DFT results

Calculations on MoZrN2 in P-6m2 (+2% biaxial strain in the (10-10) plane) with r2SCAN yield a density of states within about 0.2 eV of the Fermi energy of 0.290 states/eV per atom and a mean in-plane normal stress in the tension-positive convention of 9.602 GPa.